According to rVV10, rhombohedral NbBSe in R-3m (+0.75% uniaxial strain along [1-100]) has a lowest zone-center optical phonon frequency (negative if imaginary) of 97.21 1/cm.
At the TM level, rhombohedral zinc mercury lead oxide (ZnHgPb2O6) in R3 shows a volume of 13.4 Å3/atom.
According to SevenNet-0 (machine-learned potential), rhombohedral lead lanthanum tantalum oxide (Pb2LaTaO6) in R-3 (remark: without LO-TO splitting) has a highest phonon wavenumber at q = 0 (without LO–TO splitting) of 700 1/cm.
According to DFT-r2SCAN, Hf2AlN MAX phase has a DOS near EF (about ±0.2 eV) of 0.332 states/eV per atom.
At the DFT-r2SCAN level, tetragonal barium silver arsenide (BaAg2As2) in I4/mmm shows an enthalpy of formation of -0.59 eV atom⁻¹.
According to rev-vdW-DF2, orthorhombic Ca-Pt-Ag compound Ca6PtAg in Amm2 (remark: without LO-TO splitting) has a highest phonon wavenumber at q = 0 (without LO–TO splitting) of 194 1/cm.
According to DFT-r2SCAN, tetragonal Zr-Mo-Au compound Zr2MoAu in P4/mmm has a unit-cell parameter a of 3.415 Å, a c of 6.582 Å, a mass density of 10.28 g/cc, an avg. NN distance rNN of 2.897 Å, a shortest Zr–X distance (X in the first shell) of 2.870 Å and a longest Zr bond length in the first coordination shell of 3.481 Å.
At the DFT-r2SCAN level, orthorhombic Ag2CdSnS2Se2 in Fmm2 shows an enthalpy of formation of -0.43 eV atom⁻¹.
At the mBEEF level, hexagonal Ba-Sr-Mg-Ag compound BaSrMg4Ag6 in P6/mmm shows a volume of 23.4 Å3/atom.
At the DFT (LDA) level, orthorhombic Hg3PbS3Te in Pmn21 shows an enthalpy of formation of -0.26 eV atom⁻¹.
At the DFT-HSE06 level, ZrTiBSe in R3m shows a DOS near EF (about ±0.2 eV) of 0.368 states/eV per atom and a mean magnitude of the group velocity on the Fermi surface of 4.724 10⁵ m/s.
According to DFT (LDA), HgZnS2 in Pmn21 has an effective mass of electrons of 0.07 mₑ.